DFT results

compound, case, method, length of the new Ga-Cl bond in the product [Å]
clean GaP(110) surface, "etch step *GaCl2 + HCl(g) → *GaCl2-Cl + H (on 1 P), where Cl is shared with Ga (HCl splitting its H-Cl bond; once the site has reacted with 2 HCl), 1.25 nm² slab cell", r2SCAN+rVV10, 2.31